Simulation summary

crystal & space group & case & theory & remark & result \\
\hline
monoclinic Zn4Cd2S3Se3 & Pm & I incorporated on the Se sublattice (I(Se)) (site 2 of 3), 1 in 6 & HSE06 & doubtful: it includes the strain energy of another functional's geometry & energy of substitution 2.1 eV \\
rhombohedral uranyl difluoride & R-3m & 2D sheet, 3 layers & SOGGA & doubtful & effective mass of electrons 8.20 m_e \\
hexagonal GaNiTi & P-62m & (10-10) surface, 5.8 Å film & PBEsol & - & E_surf 2.4 J m⁻² \\
monoclinic Ga4Se3S & Cm & - & r²SCAN+D3(BJ) & - & V/N 24 Å³/atom \\